{"formula": "Ca2MgTeO6", "sg": "R-3", "xc": "r2SCAN", "total magnetic moment per atom [μ_B/atom]": 0.0}
{"formula": "ZrSe2S", "sg": "P21/m", "xc": "r2SCAN+rVV10", "total magnetic moment per atom [μ_B/atom]": 0.0}
{"formula": "Pd2CuAgH2", "sg": "Cmmm", "xc": "r2SCAN", "total magnetic moment per atom [μ_B/atom]": 0.0}
{"formula": "Ca2AcCu3O6", "sg": "C2/m", "xc": "r2SCAN+rVV10", "total magnetic moment per atom [μ_B/atom]": 0.0}
{"formula": "Sr3In11", "sg": "Immm", "xc": "r2SCAN", "total magnetic moment per atom [μ_B/atom]": 0.0}
{"formula": "LaYO2Se", "sg": "P3m1", "xc": "r2SCAN", "total magnetic moment per atom [μ_B/atom]": 0.0}
{"formula": "LiAl(CN2)2", "sg": "C2/m", "xc": "HSE06", "total magnetic moment per atom [μ_B/atom]": 0.0}
{"formula": "Ra2Pd2Tl", "sg": "Immm", "xc": "r2SCAN", "total magnetic moment per atom [μ_B/atom]": 0.0}
{"formula": "Sr2(CO3)(SeO3)", "sg": "Pm", "xc": "r2SCAN", "total magnetic moment per atom [μ_B/atom]": 0.0}
{"formula": "Bi2Se3 (bismuth selenide)", "sg": "Imm2", "xc": "r2SCAN+rVV10", "total magnetic moment per atom [μ_B/atom]": 0.0}
{"formula": "Hg2SbF7", "sg": "Cmcm", "xc": "r2SCAN+D4", "total magnetic moment per atom [μ_B/atom]": 0.0}
{"formula": "Ti3Co3B2P", "sg": "P-62m", "xc": "r2SCAN", "total magnetic moment per atom [μ_B/atom]": 0.0}
{"formula": "MgCuAs", "sg": "F-43m", "xc": "r2SCAN", "total magnetic moment per atom [μ_B/atom]": 0.0}
{"formula": "YBi2O3Cl3", "sg": "Pmmn", "xc": "r2SCAN+D4", "total magnetic moment per atom [μ_B/atom]": 0.0}
{"formula": "Sb4Te3", "sg": "R-3m", "xc": "r2SCAN+rVV10", "total magnetic moment per atom [μ_B/atom]": 0.0}
{"formula": "NaNO", "sg": "C2/m", "xc": "vdW-DF-cx", "total magnetic moment per atom [μ_B/atom]": 0.0}
{"formula": "Cs2Te (cesium telluride)", "sg": "Pnma", "xc": "HSE06+D3", "total magnetic moment per atom [μ_B/atom]": 0.0}
{"formula": "Mg2Pt3Al", "sg": "P4/mmm", "xc": "r2SCAN", "total magnetic moment per atom [μ_B/atom]": 0.0}
{"formula": "BaZr2Se4", "sg": "P21/m", "xc": "r2SCAN+rVV10", "total magnetic moment per atom [μ_B/atom]": 0.0}
{"formula": "CsAsO2 (cesium metaarsenite)", "sg": "Ama2", "xc": "r2SCAN+rVV10", "total magnetic moment per atom [μ_B/atom]": 0.0}
{"formula": "RbTlCl", "sg": "Pmma", "xc": "r2SCAN+rVV10", "total magnetic moment per atom [μ_B/atom]": 0.0}
{"formula": "Li2PtP", "sg": "R-3m", "xc": "r2SCAN", "total magnetic moment per atom [μ_B/atom]": 0.0}
{"formula": "monoclinic zinc metasilicate pyroxene", "xc": "r2SCAN+rVV10", "total magnetic moment per atom [μ_B/atom]": 0.0}
{"formula": "SbAsO3", "sg": "Pbca", "xc": "r2SCAN+rVV10", "total magnetic moment per atom [μ_B/atom]": 0.0}